First-principles data

a free-standing (110) slab of tetragonal (P42/nmc) HfO$_2$ with 6 cation layers (indexed on a 3.6 × 3.6 × 5.2 Å cell, with 4 H2O taken up on each face per 26 Å² cell) was studied in r²SCAN on r²SCAN+rVV10 geometries (remark: not checked against measurements; some molecules are loosely bound and turn easily; sensitive to the arrangement of H), where its absolute value of the vacuum-level discontinuity across the film equals 0.01 eV. Within LDA on r²SCAN+rVV10 geometries, an m-ZrO$_2$ (110) slab in vacuum (P21/c, 8 cation layers) (with 2 H2O taken up on each face per 39 Å² cell) (remark: not checked against measurements; sensitive to the arrangement of H) is found to have an absolute value of the vacuum-level discontinuity across the film of 0.02 eV. Within r²SCAN on r²SCAN+rVV10 geometries, a free-standing (110) slab of tetragonal (P42/nmc) Hf$_{0.5}$Zr$_{0.5}$O$_2$ with 6 cation layers (indexed on a 3.6 × 3.6 × 5.2 Å cell, Hf and Zr in alternate planes, with 2 NH3 taken up on each face per 26 Å² cell) (remark: not checked against measurements; it may have no barrier to the lower form; sensitive to the arrangement of H; only metastable) is found to have an absolute value of the vacuum-level discontinuity across the film of 0.00 eV.